DFT results

| crystal | symmetry | method | bulk modulus B0 [GPa] |
|---|---|---|---|
| Ho-Pt-Au compound HoPtAu | P-62m | r2SCAN | 131 |